PBEsol gives TlSe-type In0.5Ga0.5Se a cell volume per atom of 24.5 Å³ per atom.

PBEsol gives tetragonal CoAlSn (space group I4mm) (remark: doubtful) a lattice parameter c of 8.447 Å.

GW (G₀W₀@r²SCAN) gives rhombohedral B5PAs4 (space group R3m) a calculated Eg of 1.81 eV.

r²SCAN gives tetragonal TiTa5Al2 (space group P-4m2) (at the lattice parameters of TiMo5Al2) a calculated Eg of 0.00 eV.

PBEsol predicts that triclinic In3AuO6 (space group P-1) (under 2 GPa pressure) has a directionally averaged hole effective mass (harmonic mean) of 1.173 m_0 and a median optical transition energy of 5.702 eV.

SevenNet-l3i5 (machine-learned potential) gives cubic V6PdPt (space group Pm-3) a Hill-averaged shear modulus GH of 45.47 GPa, a Hill-averaged Young's modulus of 126.6 GPa, a single-crystal elastic constant C11 of 256.1 GPa, a single-crystal elastic constant C12 of 165.4 GPa, a single-crystal elastic constant C44 of 45.56 GPa and a VRH Poisson's ratio of 0.392.

PBEsol gives tetragonal Ba5Ga (space group P4/mmm) (remark: without LO-TO splitting) a highest phonon wavenumber at q = 0 (without LO–TO splitting) of 115 cm^-1.

PBEsol gives hexagonal U3Os2NiAl3 (space group P-62m) a N(E) within ~0.2 eV of EF of 1.758 states/eV per atom, a spin polarization near the Fermi level of 56.23 % and a largest single-site spin moment (m_max) of 1.210 μ_B.

r²SCAN+D3(BJ) gives trigonal InAl5SbAs5 (space group P3m1) an electron effective mass of 0.19 m_0.

PBEsol+D3 gives tetragonal Rb2SBr4 (space group I4/mmm) a cell volume per atom of 35.7 Å³ per atom.

SOGGA predicts that cubic Pb7SnSe8 (space group Fm-3m) has an E_form of -0.50 eV per atom.

PBEsol+SOC gives rhombohedral Mn2SbBi (space group R-3m) (at the lattice parameters of Sc2SbBi) a calculated Eg of 0.00 eV.